Simulation summary

When CaMg2Pt in Pnma is calculated with HISS, the density of states within about 0.4 eV of the Fermi energy is 0.398 states/eV per atom.
We ran r2SCAN-L on a substitutional vanadium impurity at the Nb site in NbRhCu₄ in No. 216 (1-in-4 replacement) and found that its density of states within about 0.4 eV of the Fermi energy is 0.489 states/eV per atom.
We ran AM05 on YRh₆Si₄ in No. 187 and found that its density of states within about 0.4 eV of the Fermi energy is 0.376 states/eV per atom.
We ran HSE06 on RuB in P-6m2 and found that its density of states within about 0.4 eV of the Fermi energy is 0.204 states/eV per atom.
When a neutral Se interstitial (Seᵢ) in W₂TiMoSe₈ in No. 25 (periodic cell with 24 atoms) is calculated with r2SCAN+rVV10 (remark: doubtful: the cells may differ in a second way, such as a distortion that only some of them made, so their differences needn't come from the stated change), the density of states within about 0.4 eV of the Fermi energy is 0.333 states/eV per atom.
When Ga₅AlN₃As₃ in No. 157 is calculated with BLYP, the density of states within about 0.4 eV of the Fermi energy is 0.130 states/eV per atom.
We ran optB86b-vdW on HfZr3Mo2Ge4 in Amm2 and found that its density of states within about 0.4 eV of the Fermi energy is 0.383 states/eV per atom.
When a neutral Ni-on-P antisite (9-fold site) in ScNi6P4 in P-6m2 (33-atom cell) is calculated with HSE06, the density of states within about 0.4 eV of the Fermi energy is 0.296 states/eV per atom, the spin polarisation in the vicinity of the Fermi level is -0.67 %, the net μ_spin per cell is 1.063 Bohr magnetons and the maximum site-projected spin moment is 0.955 Bohr magnetons.
We ran TM on PtTa2Te6 in P-1 and found that its density of states within about 0.4 eV of the Fermi energy is 0.507 states/eV per atom.
We ran HISS on Pd₅Ag in No. 12 and found that its density of states within about 0.4 eV of the Fermi energy is 0.737 states/eV per atom.
We ran HSE06 on Ir₂InO₆ in No. 162 and found that its density of states within about 0.4 eV of the Fermi energy is 0.238 states/eV per atom, its spin polarisation in the vicinity of the Fermi level is -99.52 % and its maximum site-projected spin moment is 0.766 Bohr magnetons.
When a neutral La interstitial (Laᵢ) in LaCr₄Se₈ in No. 166 (periodic cell with 26 atoms) is calculated with PBEsol, the density of states within about 0.4 eV of the Fermi energy is 0.208 states/eV per atom, the spin polarisation in the vicinity of the Fermi level is -15.46 %, the net μ_spin per cell is 23.02 Bohr magnetons and the maximum site-projected spin moment is 2.853 Bohr magnetons.
When Sc₃SnCN in No. 164 is calculated with PBEsol (remark: doubtful), the density of states within about 0.4 eV of the Fermi energy is 0.344 states/eV per atom.
When Al substituting for Sn in L12 Pt3Sn in Pm-3m (1 in 8) is calculated with HSE06, the density of states within about 0.4 eV of the Fermi energy is 0.286 states/eV per atom.
We ran r²SCAN on a neutral N interstitial (Nᵢ) in Sc₂SnN in No. 194 (periodic cell with 32 atoms) and found that its density of states within about 0.4 eV of the Fermi energy is 0.340 states/eV per atom.
We ran PBEsol on Sn substituting for Al in Mg2RhAl4Ge2 in C2/m (1 in 16) and found that its density of states within about 0.4 eV of the Fermi energy is 0.278 states/eV per atom.
We ran SOGGA11 on a substitutional As impurity at the N site (As_{N}) in Hf₆InN in No. 148 (1-in-4 replacement) and found that its density of states within about 0.4 eV of the Fermi energy is 0.872 states/eV per atom.
We ran HSEsol on RuWO5 in Amm2 and found that its density of states within about 0.4 eV of the Fermi energy is 0.154 states/eV per atom.
When Mn₂Zn₅Ga in No. 55 is calculated with PBEsol, the density of states within about 0.4 eV of the Fermi energy is 0.461 states/eV per atom, the spin polarisation in the vicinity of the Fermi level is -8.83 % and the maximum site-projected spin moment is 2.693 Bohr magnetons.
We ran HSE06 on a substitutional Hf impurity at the Ta site (Hf_{Ta}) in Ta₂WGe₃Si₃ in No. 5 (1-in-6 replacement) and found that its density of states within about 0.4 eV of the Fermi energy is 0.224 states/eV per atom.
We ran LDA on a substitutional Ga impurity at the Al site (Ga_{Al}) in MnAl (manganese aluminum) in No. 123 (25% Ga substitution) and found that its density of states within about 0.4 eV of the Fermi energy is 0.646 states/eV per atom, its spin polarisation in the vicinity of the Fermi level is -32.78 %, its net μ_spin per cell is 8.507 Bohr magnetons and its maximum site-projected spin moment is 2.059 Bohr magnetons.
When a neutral Hf vacancy (3-fold site) in Hf3AlC2 MAX phase in P63/mmc (36-atom cell) is calculated with LDA, the density of states within about 0.4 eV of the Fermi energy is 0.306 states/eV per atom.
When a neutral missing Ge atom (V_{Ge}) (next to 5 Ge, 2 Mo and 3 Ti) in TiMo₂Ge₆ in No. 21 (periodic cell with 36 atoms) is calculated with r2SCAN+SOC, the density of states within about 0.4 eV of the Fermi energy is 0.389 states/eV per atom.
When a substitutional Ag impurity at the Al site (Ag_{Al}) in D03-ordered triiron aluminide (25% Ag substitution) is calculated with mBEEF, the density of states within about 0.4 eV of the Fermi energy is 0.799 states/eV per atom, the spin polarisation in the vicinity of the Fermi level is -55.35 %, the net μ_spin per cell is 30.33 Bohr magnetons and the maximum site-projected spin moment is 2.641 Bohr magnetons.